When SnCuP (Cmcm) is calculated with r2SCAN+rVV10, the V/N is 21.1 Å^3/atom.

When Pd6BiSe2 (I4mm) is calculated with r2SCAN, the V/N is 18.5 Å^3/atom.

When SnGaTi (P4/nmm) is calculated with r2SCAN, the V/N is 19.2 Å^3/atom.

When Mn₃Ti₂Zr₃ (P6/mmm) is calculated with r2SCAN, the V/N is 17.8 Å^3/atom.

We ran r2SCAN on Al₇NiLa₂ (I4₁md) and found that its V/N is 20.1 Å^3/atom.

When CuTiSr (P4mm) is calculated with r2SCAN, the V/N is 27.2 Å^3/atom.

We ran revTPSS on ZnFe₃N (Pm-3m) and found that its V/N is 10.5 Å^3/atom.

When YCoHfN3 (Cm) is calculated with r2SCAN, the V/N is 13.8 Å^3/atom.